First-principles data

When BaCaCuIn [R3m] is calculated with r²SCAN, the DOS near E_F (about ±0.2 eV) is 0.694 states/eV per atom, the average band velocity magnitude at E_F is 3.642 10⁵ m/s, the polarization-averaged intraband plasma energy is 2.985 eV, the unscreened plasma energy in the basal plane is 3.115 eV, the intraband plasma energy for polarisation parallel to the c axis is 2.705 eV and the direction-averaged ρλ is 26.68 10⁻¹⁶ Ω m².
We ran HISS on InAl3P3As [P3m1] (remark: without LO-TO splitting) and found that its highest phonon wavenumber at q = 0 (without LO–TO splitting) is 473 cm⁻¹.
We ran GGA-PBEsol on Ta2CB [P-6m2] and found that its lowest zone-center optical phonon frequency (negative if imaginary) is 170.4 cm⁻¹, its phonon-limited basal-plane resistivity at 300 K is 39.51 uOhm cm, its phonon resistivity ρ_ph parallel to c at T = 300 K is 6.266 uOhm cm, its electron-phonon mass enhancement parameter λ is 0.404 and its electron mean free path at 300 K is 11.99 nm.
We ran GGA-PBEsol on In4PAsN2 [P-42m] and found that its elastic stiffness c44 is 38.14 GPa, its polycrystalline Poisson's ratio ν (Hill average) is 0.340, its Vickers hardness predicted by an empirical model is 4.685 GPa, its polycrystalline P-wave velocity is 4.628 km/s, its isotropic aggregate V_S is 2.277 km/s and its Debye temperature Θ_D from the average sound velocity is 277.8 K.
When InAl4Sb5 [I-4] is calculated with GGA-PBEsol, the directional harmonic mean hole mass ⟨1/m_h*⟩⁻¹ is 0.149 m_e, the Voigt–Reuss–Hill shear modulus is 27.23 GPa, the E_VRH is 69.45 GPa, the elastic stiffness c11 is 82.31 GPa and the elastic stiffness c12 is 33.11 GPa.
We ran GGA-PBEsol on Y2C3N6 [C2/m] (-3% isotropic strain within the (001) plane) and found that its lowest zone-center optical phonon frequency (negative if imaginary) is 115.5 cm⁻¹.
When Ba2Cu [C2/m] is calculated with HSE, the DOS near E_F (about ±0.4 eV) is 0.870 states/eV per atom.
When ordered PtCd0.5Zn0.5 [Pmmm] is calculated with GGA-PBEsol, the intrinsic resistivity at 300 K is 3.7 uOhm cm.